Computed values

When the band of the skeletal bend at CH bonded to two C (mixed with the C-C stretch of CH bonded to two C; skeletal bend at C bonded to two C and Si; the higher in wavenumber of 2 such; one mode per cell) at the reacting site after the step O-H* + SiPh(OMe)3 → O-SiPh(OMe)2* + MeOH on SiO₂(101) (α-cristobalite, 4.9 single silanols/nm²) (in-plane cell area of 1.6 nm²) is calculated with GGA-PBEsol (remark: not checked against measurements; the product may have lower forms), the IIR per cell (E ⊥ surface) is 0.2 km/mol.

When the band of the Si-H stretch of SiH bonded to three Si (one mode per cell) at the reacting site before the step O-H* + HfCl4 → O-HfCl3* + HCl on Si(100)-(2×1), with one OH and one H on each dimer, and every OH on the same side of the row (1.2 nm² cell) is calculated with GGA-PBEsol (remark: not checked against measurements; rough, from few k-points), the total in-plane IR intensity per cell (both components added) is 20 km/mol.